Calculated properties

## tetragonal ordered PbS0.25Se0.75 in P4/mmm, (110)-oriented surface, 6.0 Å thick layer
r2SCAN+rVV10 results
remark: doubtful: it includes the strain energy of another functional's geometry
surface energy γ: 0.28 J/m2

## trigonal Ir2ZnSi2 in P-3m1, (0001)-oriented surface, 16.5 Å thick layer
GGA-PBE results
average nearest-neighbour interatomic distance: 2.428 Å
z_max − z_min of the slab's atomic positions: 14.44 Å
closest atom–atom distance: 2.384 Å

## TaMo in Cmmm, (100) surface, 8.0 Å film
GGA-PBEsol results
electronic DOS in a window of about ±0.2 eV centered on the Fermi energy: 1.113 states/eV per atom

## rhombohedral WS2, 2D slab, 1 ML
SCAN results
hole effective mass (harmonic mean over directions): 0.384 m_0